The (4-1-32) face of rhombohedral Cs6MgTl6Ge6 [R-3] was studied in r²SCAN (remark: perhaps lowered by a distortion), where its surface energy γ equals 0.21 J/m².
The (101) surface of KGaSb4 [Pnma] was studied in r2SCAN+rVV10, where its surface energy γ equals 0.58 J/m².